Hf3Co2Ir (space group P4/mmm) by DFT (r2SCAN) => Vzz(Ir) -15.2 ×10²¹ V/m², asymmetry parameter of the electric field gradient at Ir 0.00